Calculated properties

Within LAK + Boltzmann transport with a constant mean free path, NbRuP (Pnma) (r2SCAN structure, axes b < a < c) (remark: not checked against measurements) is found to have a transverse orbital magnetoresistance Δρ/ρ (averaged over three axes, with field times mean free path at 100 T nm) of 2.0 %, a transverse orbital magnetoresistance Δρ/ρ (averaged over three axes, with field times mean free path at 1000 T nm) of 70 %, a longitudinal orbital magnetoresistance Δρ/ρ (averaged over three axes, with field times mean free path at 100 T nm) of 0.68 % and a longitudinal orbital magnetoresistance Δρ/ρ (averaged over three axes, with field times mean free path at 1000 T nm) of 12 %.
A Cu_Ga center in GaN (charge +1, spin 3/2, about C3v symmetry, nucleus: Cu with 4 N at 1.96 Å, part of the defect and with the most spin) was studied in PBEsol on HSE06 geometries, where its net spin on the atom (in its Voronoi cell) equals 0.785 electrons.